Computed values

crystal	symmetry	system	method	remark	net reaction energy per atom removed [eV]
pristine monoclinic ZrO2(-111)	-	reaction Zr* + 4 CF3COOH(g) → Zr vacancy holding 4 H + Zr(CF3COO)4(g) at a top Zr atom (originally bonded to 6 O), 1.33 nm² slab cell	r²SCAN+rVV10	this method missed its lab check on which materials etch	-1.72
bulk AlF3	R-3c	etch reaction AlF3(s) + 2 CF3COOH(g) → AlF(CF3COO)2(g) + 2 HF(g)	HSE06-D3(BJ)//r²SCAN+rVV10	only r2SCAN+rVV10 has a lab check's verdict	3.06
crystalline Co	P63/mmc	etch reaction Co(s) + 2 HCOOH(g) → Co(HCOO)2(g) + H2(g)	rev-vdW-DF2//r²SCAN+rVV10	only r2SCAN+rVV10 has a lab check's verdict	2.04
MnCl2(10-14) surface	-	reaction Mn* + 2 Cl* + SMe2(g) → Mn vacancy + MnCl2(SMe2)(g) at a top Mn atom (originally bonded to 5 Cl), 1.58 nm² slab cell	r²SCAN+rVV10	not checked against measurements	1.85